Q: What does r2SCAN+rVV10 give for antipolar orthorhombic (Pbca) ZrO2 doped with 9.38 cat.% Mn, charge-compensated by oxygen vacancies on 4.69% of the O sites (σ = 0, single SQS configuration, Zr29Mn3O61)?
A: The mean net Bader charge of Mn is 1.53 e, the mean net Bader charge of Zr is 2.68 e and the mean net Bader charge of O is -1.35 e.

Task: estimate the r2SCAN+rVV10 result for antipolar orthorhombic (Pbca) HfO2 doped with 6.25 cat.% Mn, charge-compensated by oxygen vacancies on 3.12% of the O sites (σ = 0, single SQS configuration, Hf30Mn2O62).
Answer: mean net Bader charge of Mn 1.50 e, mean net Bader charge of Hf 2.72 e and mean net Bader charge of O -1.37 e